Simulation summary

When PbSnS2 (C2/m) is calculated with DFT (PBEsol), the calculated energy gap is 0.00 eV. As measured, PbSnS2 (Pnma) has an optical gap of 1.05 eV.